Computed values

Task: estimate the r2SCAN ΔSCF on r2SCAN+rVV10 geometries result for a surface Hf atom (bonded to 4 O and 2 F, and to O of the adsorbate; 3.3 Å below the adsorbate-free surface's top heavy atom) beside intact adsorbed H2O2 on amorphous HfO2 with 6.7 F per nm² (coverage 0.84 per nm²) (remark: its lab check passed, but had no case like this; one small patch, and a learned potential made the glass; the surface is metastable, as it has a lower form; a bond of the surface opens; less sure for a transition metal in a compound).
Answer: EB(Hf 4f7/2) − EB(substrate Hf 4f7/2) 0.83 eV, ΔBE_initial(Hf 4f7/2) vs. substrate peak 0.65 eV and Hf 4f7/2 XPS shift due to final-state effects, measured from the substrate's own peak 0.18 eV

Task: estimate the HSE06 ΔSCF on r2SCAN+rVV10 geometries result for a Hf atom (bonded to 4 N, and to 2 N of the surface) of intact adsorbed Hf(NEtMe)4 on bare (10-10) face of AlN (surface coverage 0.59 nm⁻²) (remark: not checked against measurements; partly dissociated, with a bond stretched by over 18%; at best metastable, as a reacted form is lower; less sure for a transition metal in a compound).
Answer: Hf 4f7/2 XPS chemical shift vs. Hf bonded to 4 N in TEMAHf vapor 1.55 eV

Q: What does r2SCAN ΔSCF on r2SCAN+rVV10 geometries give for a Hf atom (bonded to 4 O, and to O of the surface) of intact adsorbed Hf(OMe)4 on amorphous SiO2 with 4.1 F per nm² (coverage 0.69 per nm²) (remark: not checked against measurements; one small patch, and a learned potential made the glass; the surface is metastable, as it has a lower form; at best metastable, as a reacted form is lower; less sure for a transition metal in a compound)?
A: The core-level hafnium 4f7/2 binding-energy shift relative to Hf bonded to 4 O in gaseous Hf(OMe)4 is 1.00 eV, the initial-state part of the Hf 4f7/2 shift (relative to Hf bonded to 4 O in gaseous Hf(OMe)4) is 1.61 eV and the final-state (screening) part of the Hf 4f7/2 shift (relative to Hf bonded to 4 O in gaseous Hf(OMe)4) is -0.61 eV.

Task: estimate the r2SCAN ΔSCF on r2SCAN+rVV10 geometries result for a Hf atom (in C9H17HfN2; bonded to 2 N and 5 C, and to O of the surface) of reacted HfCp(NMe2)3 (split into C9H17HfN2 (on O) and C2H6N (on Sn)) on clean rutile SnO2(110) (surface coverage 0.78 nm⁻²) (remark: not checked against measurements; other products may be lower; less sure for a transition metal in a compound).
Answer: Hf 4f7/2 core-level shift relative to Hf bonded to 3 N and 5 C in gas-phase HfCp(NMe2)3 1.71 eV, initial-state part of the Hf 4f7/2 shift (relative to Hf bonded to 3 N and 5 C in gaseous HfCp(NMe2)3) 2.75 eV and final-state (screening) part of the Hf 4f7/2 shift (relative to Hf bonded to 3 N and 5 C in gaseous HfCp(NMe2)3) -1.04 eV

Task: estimate the HSE06 ΔSCF on r2SCAN+rVV10 geometries result for a Hf atom (bonded to 4 Br, and to 4 O of the surface) of intact adsorbed HfBr4 on hydroxyl-covered anatase TiO2(001) with a terminal OH density of 4.7 × 10¹⁴ cm⁻² (surface coverage 0.78 nm⁻²) (remark: not checked against measurements; the real surface's full reconstruction is left out; less sure for a transition metal in a compound).
Answer: Hf 4f7/2 XPS peak shift in binding energy, referenced to Hf with 4 bonded Br neighbours in HfBr4 vapour -1.45 eV

Q: What does HSE06 ΔSCF on r2SCAN+rVV10 geometries give for a Hf atom (in C6H18HfN3; bonded to 3 N, and to 2 O of the surface) of the adsorbed product of the step Hf(NMe2)4 → Hf(NMe2)3* + NMe2* on bare β-Ga2O3(010) (coverage 0.73 per nm²) (remark: not checked against measurements; the surface is metastable, as it has a lower form; the product may have lower forms; less sure for a transition metal in a compound)?
A: The Hf 4f7/2 core-level shift referenced to Hf bound to 4 N in gaseous TDMAH is 1.74 eV.

Task: estimate the PBEsol ΔSCF on r2SCAN+rVV10 geometries result for a Hf atom (bonded to 4 N, and to N of the surface) of intact adsorbed Hf(NMe2)4 on clean (10-10) surface of β-Si3N4 (surface coverage 0.76 nm⁻²) (remark: not checked against measurements; at best metastable, as a reacted form is lower; a bond of the surface opens; less sure, as electrons probably drifted into a level that the hole pulls down; less sure for a transition metal in a compound).
Answer: Hf 4f7/2 core-level shift referenced to Hf bound to 4 N in gaseous TDMAH 2.38 eV